DFT results

We ran PET-OMAD-S (machine-learned potential) on In6NP4As [P3m1] and found that its lowest optical phonon at the zone centre (negative if imaginary) is 29.37 cm⁻¹.